Calculated properties

DFT (LDA) gives monoclinic AlTaAs<sub>2</sub>I<sub>2</sub> (space group Pm) (P = 1 GPa) a volume of 24.1 Å³ per atom. DFT (r2SCAN) gives orthorhombic TlSbS<sub>3</sub> (space group Pnma) a formation energy of -0.23 eV per atom. DFT (r2SCAN) gives a 2D form of SrHfS<sub>6</sub> a computed band gap of 0.00 eV. DFT-PBEsol gives orthorhombic Ru<sub>5</sub>Si<sub>3</sub> (space group Pbam) (biaxial ε<sub>∥</sub> = +1.6%, (001) plane) a volume of 13.0 Å³ per atom. MACE-MPA-0 (machine-learned potential) predicts that rhombohedral Sc<sub>2</sub>Ga<sub>2</sub>AlN<sub>5</sub> (space group R3m) has a formation energy of -1.02 eV per atom. EAM (force field) gives TiMo (space group Cmmm) (at 4 GPa) (remark: doubtful: it relaxed to a cell whose proportions differ from the given one's by over 8%) a volume of 16.1 Å³ per atom. DFT (r2SCAN) predicts that orthorhombic ZrSiCSn (space group Pmn2<sub>1</sub>) (remark: doubtful: it includes the strain energy of another functional's geometry) has a formation energy of 0.06 eV per atom. r2SCAN+D3(BJ) predicts that trigonal MgB<sub>2</sub>Cl<sub>8</sub> (space group P-3m1) (remark: doubtful) has a hole mass (harmonic mean over directions) of 2.965 m_e.